Computed values

Calculations on rutile TiO2 (P42/mnm) (+3.6% biaxial strain in the (001) plane, other dimensions held) with PBEsol yield a mean distance to the nearest neighbour of 1.958 Å, a shortest distance from Ti to its first shell of neighbours of 1.958 Å and a longest distance from Ti to its first shell of neighbours of 2.073 Å.